Computed values

Compound	System	Theory	Remark	¹⁷O C_Q [MHz]	η (EFG)
InGaZnO$_4$ in the amorphous state	O atom (bonded to 2 In and 1 Ga; 3.72 Å from the defect) at an O vacancy holding one H (charge +1; as H on metal; the missing O was bonded to 1 In, 1 Ga and 2 Zn; nearest metals Ga at 1.9 Å, In at 2.3 Å, Zn at 2.6 Å, Zn at 3.1 Å and In at 3.6 Å)	DFT-r2SCAN	such values missed their lab check; a learned potential made the glass; includes a lasting rearrangement of the glass	5.43	0.55